Computed values

Calculations on CaAl2I8 (C2/m, No. 12) with r2SCAN+rVV10 yield a calculated E_g^dir of 3.29 eV and a calculated energy gap including spin-orbit interaction of 3.08 eV.

With hybrid DFT (HSE06), we obtain for U2Pu3O10 (C2/m) a calculated E_g^dir of 0.91 eV.

With hybrid DFT (HSE06), we obtain for Mg3MnTe4 (Pmn21) a calculated E_g^dir of 3.28 eV and a calculated energy gap including spin-orbit interaction of 3.11 eV.

With hybrid DFT (HSE06), we obtain for Rb2CmTe3O12 (C2/m, No. 12) a calculated E_g^dir of 1.68 eV and a calculated energy gap including spin-orbit interaction of 1.59 eV.

With r2SCAN+U, we obtain for Bi2FeTiO6 (Pm, No. 6) a calculated E_g^dir of 0.96 eV and a calculated energy gap including spin-orbit interaction of 0.73 eV.

With hybrid DFT (HSE06), we obtain for TlPbI2Cl (Cmcm) a calculated E_g^dir of 3.21 eV, a calculated energy gap including spin-orbit interaction of 2.25 eV and a calculated minimum vertical band gap in the presence of SOC of 2.25 eV.

With hybrid DFT (HSE06), we obtain for C4H8Br2CdO4Pb2 (P-1, No. 2) a calculated E_g^dir of 4.42 eV, a calculated energy gap including spin-orbit interaction of 4.08 eV and a calculated minimum vertical band gap in the presence of SOC of 4.18 eV.

With hybrid DFT (HSE06), we obtain for ZnGe(PO4)2 (C2/m, No. 12) a calculated E_g^dir of 5.53 eV and a calculated energy gap including spin-orbit interaction of 5.14 eV.